Simulation summary

H2* dissociation to 2 H* on acac/Ir(111) at 3.1 acac/nm², 1.61 nm² cell, acac: acetylacetonate by harmonic transition-state theory on RPBE//rev-vdW-DF2 (remark: an adsorbed state may be short-lived; only a state on top of the layer, and a chemisorbed one may have been missed; it may split as it lands; the layer has a lower arrangement that the search missed; the search may have missed a lower arrangement of the layer; no saddle, as the path falls straight to the products) -> log10 of the forward rate constant in s⁻¹ at 200 °C 8.5, log10 of the forward rate constant in s⁻¹ at 300 °C 8.8, log10 of the forward rate constant in s⁻¹ at 400 °C 9.0
*Al(C2H5)F → *Al(C2H5) + *F on the Al/Ir-terminated IrAl(110) facet by harmonic transition-state theory on optB88-vdW//rev-vdW-DF2 (remark: the same calculation in rev-vdW-DF2 missed its lab check on barriers) -> log10 of the forward rate constant in s⁻¹ at 200 °C 4.0, log10 of the forward rate constant in s⁻¹ at 300 °C 5.6, log10 of the forward rate constant in s⁻¹ at 400 °C 6.7, lg(k_rev/s⁻¹) at 300 °C, site-normalised, unit coverages 12.3
surface reaction Al(CH2CHCH2)(CH3)2_ads → Al(CH2CHCH2)(CH3)_ads + CH3_ads at the Al/Co-terminated (110) surface of CoAl by harmonic transition-state theory on optB88-vdW//rev-vdW-DF2 (remark: the same calculation in rev-vdW-DF2 missed its lab check on barriers; a bond is so stretched that an adsorbate may be little more than its pieces; the path may not begin at the reactant's pose) -> log10 of the forward rate constant in s⁻¹ at 200 °C 7.4, log10 of the forward rate constant in s⁻¹ at 300 °C 8.2, log10 of the forward rate constant in s⁻¹ at 400 °C 8.7
step from cyclo[C(CHCH)CHCHCHCH]* and O* (initial state) to cyclo[C(CCH)CHCHCHCH]* and OH* (final state) on the Mo(110) facet by harmonic transition-state theory on optB88-vdW//rev-vdW-DF2 (remark: the same calculation in rev-vdW-DF2 missed its lab check on barriers) -> log10 k_fwd (s⁻¹ per site, unit coverages) at 200 °C -5.4, log10 k_fwd (s⁻¹ per site, unit coverages) at 300 °C -2.1, log10 k_fwd (s⁻¹ per site, unit coverages) at 400 °C 0.2, lg(k_rev/s⁻¹) at 300 °C, site-normalised, unit coverages 4.5
dissociation of adsorbed Ru(C2H4)Cl3 into adsorbed RuCl3 and C2H4 on the Al-terminated RuAl(100) surface by harmonic transition-state theory on r2SCAN+rVV10//rev-vdW-DF2 (remark: the same calculation in rev-vdW-DF2 missed its lab check on barriers; the program warned about an electronic state) -> log10 of the forward rate constant in s⁻¹ at 200 °C -3.0, log10 of the forward rate constant in s⁻¹ at 300 °C 0.1, log10 of the forward rate constant in s⁻¹ at 400 °C 2.2
Si2H6* + F* -> SiH3SiH2* + HF* step on the Ru/Si-terminated CsCl-type RuSi(110) slab by harmonic transition-state theory on RPBE//rev-vdW-DF2 (remark: an adsorbate has partly split) -> log10 k_fwd (s⁻¹ per site, unit coverages) at 200 °C -1.8, log10 k_fwd (s⁻¹ per site, unit coverages) at 300 °C 0.9, log10 k_fwd (s⁻¹ per site, unit coverages) at 400 °C 2.7
fragmentation of surface-bound Al(CH3CH(CH2)CH3)F into AlF and CH3CH(CH2)CH3 adsorbates on the aluminum-terminated (110) facet of Al3Ti by harmonic transition-state theory on rev-vdW-DF2 (remark: this method missed its lab check on barriers) -> log10 of the forward rate constant in s⁻¹ at 200 °C 7.4, log10 of the forward rate constant in s⁻¹ at 300 °C 8.6, log10 of the forward rate constant in s⁻¹ at 400 °C 9.2, lg(k_rev/s⁻¹) at 300 °C, site-normalised, unit coverages 13.1
reaction Ru(EtCp)(dmpd)* + O* → Ru(CH3C(CH2)CC(CH2)CH3)(EtCp)* + OH* on Ru(10-11), dmpd: 2,4-dimethylpentadienyl by harmonic transition-state theory on optB88-vdW//rev-vdW-DF2 (remark: the same calculation in rev-vdW-DF2 missed its lab check on barriers) -> log10 k_fwd (s⁻¹ per site, unit coverages) at 200 °C -3.8, log10 k_fwd (s⁻¹ per site, unit coverages) at 300 °C -0.8, log10 k_fwd (s⁻¹ per site, unit coverages) at 400 °C 1.3, lg(k_rev/s⁻¹) at 300 °C, site-normalised, unit coverages -22.1
reaction Ti(N(CH3)2)(NH2)(Cp)* → Ti(HN(CH3)2)Cp(NH)* on N/Ti-terminated TiN(100) by harmonic transition-state theory on r2SCAN+rVV10//rev-vdW-DF2 (remark: the same calculation in rev-vdW-DF2 missed its lab check on barriers; further bonds break past the saddle) -> log10 of the forward rate constant in s⁻¹ at 200 °C -4.5, log10 of the forward rate constant in s⁻¹ at 300 °C -1.4, log10 of the forward rate constant in s⁻¹ at 400 °C 0.8, log10 kb(300 °C) in s⁻¹, backward reaction 9.0
reaction Rh(acac)(CO)* → Rh(acac)* + CO* on Rh(111), acac: acetylacetonate by harmonic transition-state theory on r2SCAN+rVV10//rev-vdW-DF2 (remark: the same calculation in rev-vdW-DF2 missed its lab check on barriers; the slab's lower magnetic state isn't used) -> log10 of the forward rate constant in s⁻¹ at 200 °C 7.3, log10 of the forward rate constant in s⁻¹ at 300 °C 8.4, log10 of the forward rate constant in s⁻¹ at 400 °C 9.1, lg(k_rev/s⁻¹) at 300 °C, site-normalised, unit coverages 12.4
decomposition of surface-bound CH3CH to surface-bound CH3C and hydrogen adatom on Co(0001) by harmonic transition-state theory on rev-vdW-DF2 (remark: this method missed its lab check on barriers) -> log10 of the forward rate constant in s⁻¹ at 200 °C 12.9, log10 of the forward rate constant in s⁻¹ at 300 °C 12.9, log10 of the forward rate constant in s⁻¹ at 400 °C 13.0, lg(k_rev/s⁻¹) at 300 °C, site-normalised, unit coverages 6.9
the reaction NH3* + F* → NH2* + HF* on Si-terminated hexagonal MoSi2(10-11) by harmonic transition-state theory on optB88-vdW//rev-vdW-DF2 (remark: the same calculation in rev-vdW-DF2 missed its lab check on barriers) -> log10 k_fwd (s⁻¹ per site, unit coverages) at 200 °C 0.4, log10 k_fwd (s⁻¹ per site, unit coverages) at 300 °C 2.5, log10 k_fwd (s⁻¹ per site, unit coverages) at 400 °C 4.0, lg(k_rev/s⁻¹) at 300 °C, site-normalised, unit coverages 7.0
reaction AlH(CH3)2Cl* + Cu* → AlH(CH3)Cl* + Cu(CH3)* on Al-terminated θ-CuAl2(001) by harmonic transition-state theory on rev-vdW-DF2 (remark: this method missed its lab check on barriers; an adsorbate has partly split; the surface itself rearranges; further bonds break past the saddle) -> log10 k_fwd (s⁻¹ per site, unit coverages) at 200 °C 3.1, log10 k_fwd (s⁻¹ per site, unit coverages) at 300 °C 4.6, log10 k_fwd (s⁻¹ per site, unit coverages) at 400 °C 5.6
the reaction SiI2CH3* → SiICH3* + I* on Si-terminated NbSi2(10-12) by harmonic transition-state theory on RPBE//rev-vdW-DF2 -> log10 of the forward rate constant in s⁻¹ at 200 °C 11.3, log10 of the forward rate constant in s⁻¹ at 300 °C 11.6, log10 of the forward rate constant in s⁻¹ at 400 °C 11.7, lg(k_rev/s⁻¹) at 300 °C, site-normalised, unit coverages 7.4
the reaction CO* → C* + O* on Al-terminated Al3Ta(110) by harmonic transition-state theory on RPBE//rev-vdW-DF2 -> log10 of the forward rate constant in s⁻¹ at 200 °C 0.7, log10 of the forward rate constant in s⁻¹ at 300 °C 2.7, log10 of the forward rate constant in s⁻¹ at 400 °C 4.0, lg(k_rev/s⁻¹) at 300 °C, site-normalised, unit coverages 0.2, log10 of the reactive sticking coefficient at 300 °C -9.2
the reaction TaCp2* → Ta(Cp)* + (Cp)* on Si-terminated TaSi2(10-12) by harmonic transition-state theory on optB88-vdW//rev-vdW-DF2 (remark: the same calculation in rev-vdW-DF2 missed its lab check on barriers; the surface itself rearranges; the barrier may be far too high, as the path may not begin at the reactant's lowest pose) -> log10 of the forward rate constant in s⁻¹ at 200 °C 8.5, log10 of the forward rate constant in s⁻¹ at 300 °C 9.3, log10 of the forward rate constant in s⁻¹ at 400 °C 9.8, lg(k_rev/s⁻¹) at 300 °C, site-normalised, unit coverages -0.1
reaction Rh(Cp)* + H* → Rh* + CpH* on Al/Rh-terminated RhAl(110) by harmonic transition-state theory on r2SCAN+rVV10//rev-vdW-DF2 (remark: the same calculation in rev-vdW-DF2 missed its lab check on barriers; the saddle has no imaginary mode on a rigid slab; the saddle is only one stage's, and another may be higher; DFT didn't follow the whole path) -> log10 k_fwd (s⁻¹ per site, unit coverages) at 200 °C -9.2, log10 k_fwd (s⁻¹ per site, unit coverages) at 300 °C -5.3, log10 k_fwd (s⁻¹ per site, unit coverages) at 400 °C -2.5, lg(k_rev/s⁻¹) at 300 °C, site-normalised, unit coverages 4.5
decomposition of adsorbed Mo(OH)N to adsorbed MoN and OH over the Mo/N-terminated (001) surface of β-Mo2N by harmonic transition-state theory on RPBE//rev-vdW-DF2 -> log10 of the forward rate constant in s⁻¹ at 200 °C -2.8, log10 of the forward rate constant in s⁻¹ at 300 °C -0.1, log10 of the forward rate constant in s⁻¹ at 400 °C 1.8, lg(k_rev/s⁻¹) at 300 °C, site-normalised, unit coverages 10.0
reaction W((CH3)3CN)2(N(CH3)2)2* → W((CH3)3CN)2(N(CH3)2)* + N(CH3)2* on W(110) by harmonic transition-state theory on optB88-vdW//rev-vdW-DF2 (remark: the same calculation in rev-vdW-DF2 missed its lab check on barriers) -> log10 of the forward rate constant in s⁻¹ at 200 °C 11.9, log10 of the forward rate constant in s⁻¹ at 300 °C 12.2, log10 of the forward rate constant in s⁻¹ at 400 °C 12.5, lg(k_rev/s⁻¹) at 300 °C, site-normalised, unit coverages 3.3, log10 of the reactive sticking coefficient at 300 °C 0.0
decomposition of surface-bound HCOOH to surface-bound CHOH and oxygen adatom on Ni(111) by harmonic transition-state theory on optB88-vdW//rev-vdW-DF2 (remark: the same calculation in rev-vdW-DF2 missed its lab check on barriers) -> log10 of the forward rate constant in s⁻¹ at 200 °C 0.6, log10 of the forward rate constant in s⁻¹ at 300 °C 2.5, log10 of the forward rate constant in s⁻¹ at 400 °C 3.9, lg(k_rev/s⁻¹) at 300 °C, site-normalised, unit coverages 4.2, log10 of the reactive sticking coefficient at 300 °C -7.8
SiBr3I(ads) → SiBr2I(ads) + Br(ads) on Si-terminated tetragonal WSi2(112) by harmonic transition-state theory on RPBE//rev-vdW-DF2 (remark: an adsorbate has partly split; the barrier may be far too high, as the path may not begin at the reactant's lowest pose; the saddle is mainly another motion than the bond's breaking; the reactant is unbound in this method, so this means little) -> log10 of the forward rate constant in s⁻¹ at 200 °C 7.7, log10 of the forward rate constant in s⁻¹ at 300 °C 8.5, log10 of the forward rate constant in s⁻¹ at 400 °C 9.1